DFT results

r2SCAN gives arsenopyrite AsFeS a Fe 3d orbital occupancy per atom of 7.0, a barycentre of the filled part of the Fe 3d band referenced to the valence band edge E_v of -1.46 eV, an As 4s orbital occupancy per atom of 1.7, a barycentre of the filled part of the As 4s band referenced to the valence band edge E_v of -10.53 eV, an As 4p orbital occupancy per atom of 3.3 and a barycentre of the filled part of the As 4p band referenced to the valence band edge E_v of -3.33 eV.